| formula | space group | method | remark | lattice contribution to the linear electro-optic coefficient r$_{33}$ [pm/V] | lattice contribution to the linear electro-optic coefficient r$_{22}$ [pm/V] | lattice contribution to the linear electro-optic coefficient r$_{51}$ [pm/V] | lattice contribution to the linear electro-optic coefficient r$_{13}$ [pm/V] |
|---|---|---|---|---|---|---|---|
| MoW$_2$Se$_4$S$_2$ | P3m1, trigonal | r2SCAN and r2SCAN+rVV10 | signs depend on the cell's orientation | 0.01 | 0.00 | -0.03 | 0.00 |